CH2NCH* → CH2N* + CH* on Al-terminated θ-CuAl2(001) | rev-vdW-DF2 (remark: not checked against measurements) | reaction energy relative to isolated adsorbed species, without coadsorbate interactions -0.79 eV
Si(110) surface with its remaining dangling bonds terminated by H, reaction SiHCl(g) → SiHCl* (addition to dangling bonds; the Si atom bridges the two sites) at two bonded surface atoms (bare Ge and bare Ge), surface cell area 1.25 nm² | HSE06-D3(BJ)//r²SCAN+rVV10 (remark: not checked against measurements) | reaction energy relative to the separated reactants -2.56 eV
organosilicate glass (SiCOH) with one methyl group to three Si (modelled as Si30C10O55H30), reaction Si-CH3 + H2 → Si-H + CH4 of one molecule with one Si-CH3 bond, at one 1.83 Å bond picked for a low transition state, with the attacked Si bonded to 3 O and 1 C, and the leaving C to 3 H and 1 Si at angles of 107°, 112° and 113° to the bond | rev-vdW-DF2 on r²SCAN+rVV10 geometries (remark: the same calculation in r2SCAN+rVV10 missed its lab check on reaction energies; the glass is a bond-switching model) | reaction energy E_rxn (w.r.t. the isolated molecule and bare glass, by-product outgassed, negative if downhill) -0.04 eV
the reaction Ni(CH2CHCH2)(Cp)* → Ni(cyclo[CCHCHCHCH])(CH2CHCH2)* + H* on Al/Ni-terminated NiAl(110) precovered with 0.6 Ni(Cp) per nm², 1.64 nm² cell | RPBE//rev-vdW-DF2 (remark: this method puts whole depositions too far uphill) | reaction energy relative to isolated adsorbed species, without coadsorbate interactions 0.09 eV
0.50 ML O/Mo(110) in the (2×1) phase (3-fold hollow sites), reaction aniline → NHPh* + H* (by N-H scission, with the H going to the surface's O), 1.12 nm² surface unit cell | RPBE//r²SCAN+rVV10 (remark: not checked against measurements) | reaction energy from the separated reactants to the adsorbed products, with the surface annealed 0.65 eV
Cu2O(100) slab with 5.6 bridge-bonded OH per nm² (native Cu oxide model), reaction CoCp2 → C10H9Co* + H* (by C-H scission; CoCp2 = bis(cyclopentadienyl)cobalt), 1.43 nm² surface unit cell | rev-vdW-DF2//r²SCAN+rVV10 (remark: not checked against measurements) | reaction energy from the separated reactants to the adsorbed products, with the surface annealed -0.63 eV
amorphous SiO2 with 4.1 OH per nm², reaction [C2H2N3]* + Mo(CO)6 → [C2H2N3]Mo(CO)5* + CO at a full inhibitor layer of 1,2,4-triazole (bound by triazole + OH* → C2H2N3* + H2O; 3.4 per nm²), 1.45 nm² cell | HSE06-D3(BJ)//r²SCAN+rVV10 (remark: not checked against measurements; one patch of a glass that a learned potential made; the slab has a lower form) | adsorbed-product state energy with respect to the isolated reactants -0.02 eV | reaction energy to the fully separated products, referenced to the separated reactants 0.19 eV
decomposition of chemisorbed or physisorbed Ti(NH3)F to surface-bound Ti(NH2)F and H on N/Ti-terminated TiN(100) | optB88-vdW//rev-vdW-DF2 (remark: this method puts whole depositions too far uphill) | reaction energy relative to isolated adsorbed species, without coadsorbate interactions -0.93 eV
Si(100)-2×1 fully covered by H–Si–Si–NH2 dimers with the same orientation along the row, reaction aniline → NHPh* + H* (by N-H scission, opening one of the surface's Si-Si bonds), 1.18 nm² surface unit cell | HSE06-D3(BJ)//r²SCAN+rVV10 (remark: not checked against measurements) | adsorbed-product state energy with respect to the isolated reactants -0.69 eV
the reaction SiH3N(C(CH3)(NCH3))(CH3)* → Me-amd* + SiH3* on Si-terminated NiSi2(111), Me-amd: N,N'-dimethylacetamidinate | RPBE//rev-vdW-DF2 (remark: not checked against measurements) | reaction energy relative to isolated adsorbed species, without coadsorbate interactions -0.99 eV
reaction Rh(acac)(cod)* → Rh(cyclo[CCH2CH2CHCHCH2CH2CH])(acac)* + H* on Rh(211), acac: acetylacetonate, cod: 1,5-cyclooctadiene | r²SCAN+rVV10//rev-vdW-DF2 (remark: this method puts whole depositions too far uphill; the slab's lower magnetic state isn't used) | reaction energy relative to isolated adsorbed species, without coadsorbate interactions -1.08 eV
hydrogen-passivated germanium (111) surface, reaction SiHSiH3(g) + H* → SiH2(SiH3)* (insertion in a surface bond) at a surface Ge atom, surface cell area 1.25 nm² | RPBE//r²SCAN+rVV10 (remark: not checked against measurements; a structure isn't fully relaxed) | reaction energy relative to the separated reactants -2.43 eV
clean (0001) surface of ruthenium, reaction HfI4 → HfI3* + I* at a full inhibitor layer of 3-hexyne (bound by hexyne → C6H9* + ½ H2; 3.2 per nm²), less one molecule per cell,, 1.57 nm² surface unit cell | rev-vdW-DF2//r²SCAN+rVV10 (remark: not checked against measurements; other bonds change too; the inhibitors move aside, over an unknown barrier) | adsorbed-product state energy with respect to the isolated reactants -1.49 eV
the reaction CCHCHCHCO* → CHCHCHC* + CO* on Ni(111) | RPBE//rev-vdW-DF2 (remark: not checked against measurements) | reaction energy relative to isolated adsorbed species, without coadsorbate interactions -0.74 eV
hydroxylated monoclinic ZrO2(-111) with 4.5 bridging OH nm⁻², reaction [C4H8O]H* + Ru(EtCp)2 → [C4H8O]Ru(EtCp)* + EtCpH (Ru(EtCp)2 = bis(ethylcyclopentadienyl)ruthenium) at a full inhibitor layer of butanal (bound by butanal + H* → C4H9O*; 3.0 per nm²), 1.33 nm² surface unit cell | optB88-vdW//r²SCAN+rVV10 (remark: not checked against measurements; the separated products may be too high) | reaction energy to the fully separated products, referenced to the separated reactants 1.20 eV
reaction SiCl2I* → SiClI* + Cl* on Si-terminated ZrSi2(021) (axes c < a < b) | r²SCAN+rVV10//rev-vdW-DF2 (remark: not checked against measurements) | reaction energy relative to isolated adsorbed species, without coadsorbate interactions -0.80 eV
the reaction Mo((CH3)3CN)2(HN(CH3)2)(NH)* → Mo((CH3)3CN)2(NH)* + HN(CH3)2* on Mo/N-terminated β-Mo2N(001) | rev-vdW-DF2 (remark: this method puts whole depositions too far uphill) | reaction energy relative to isolated adsorbed species, without coadsorbate interactions -0.92 eV
hydroxylated bixbyite In2O3(111), with 3.4 bridging OH per nm², etch step HCl(g) → Cl (on 1 In) + H (on 1 O) (HCl splitting its H-Cl bond, starting over In and O), 1.78 nm² supercell | HSE06-D3(BJ)//r²SCAN+rVV10 (remark: not checked against measurements) | reaction energy from separated reactants to product -2.03 eV
*CH3C(O)O → *CH2C(O)O + *H over Co(0001) | optB88-vdW//rev-vdW-DF2 (remark: not checked against measurements) | reaction energy relative to isolated adsorbed species, without coadsorbate interactions 0.63 eV
*CF2O → *CFO + *F over Ir(211) | r²SCAN+rVV10//rev-vdW-DF2 (remark: not checked against measurements) | reaction energy relative to isolated adsorbed species, without coadsorbate interactions -1.23 eV
the reaction TaBr5* + AlH2* → TaBr4* + AlH2Br* on Al-terminated Al3Ta(110) | optB88-vdW//rev-vdW-DF2 (remark: this method puts whole depositions too far uphill) | reaction energy relative to isolated adsorbed species, without coadsorbate interactions -1.66 eV
Ta(NH2)I3*-to-Ta(HI)(NH)I2* step on an ε-TaN(10-11) slab terminated by N atoms | optB88-vdW//rev-vdW-DF2 (remark: this method puts whole depositions too far uphill) | reaction energy relative to isolated adsorbed species, without coadsorbate interactions 1.58 eV
hydrogenated amorphous silicon carbonitride (a-SiCN:H, 39 at.% H, Si36N22C28H54 cell), reaction Si-C + H2O → Si-OH + H-C of one molecule with one Si-C bond, for one 1.91 Å bond picked to give a low-energy transition state, where C bonded to 4 Si (at 99°, 102° and 108° to the bond) is displaced from Si bonded to 1 N and 3 C | rev-vdW-DF2 on r²SCAN+rVV10 geometries (remark: the same calculation in r2SCAN+rVV10 missed its lab check on reaction energies; the glass is a bond-switching model) | reaction energy ΔE referenced to the isolated molecule and the bare glass, negative if favorable -0.14 eV
amorphous Al2SiO5, reaction Si-O + H2O → Si-OH + H-O of one molecule with one Si-O bond, at one 1.66 Å bond picked as typical, with the attacked Si bonded to 4 O, and the leaving O to 1 Si and 2 Al at angles of 106° and 116° to the bond | PBE0-D3(BJ) on r²SCAN+rVV10 geometries (remark: the same calculation in r2SCAN+rVV10 missed its lab check on reaction energies; a learned potential made the glass; other bonds change too; the search is unsure in glasses with a metal; the attacked bond doesn't fully break) | reaction energy ΔE referenced to the isolated molecule and the bare glass, negative if favorable 0.93 eV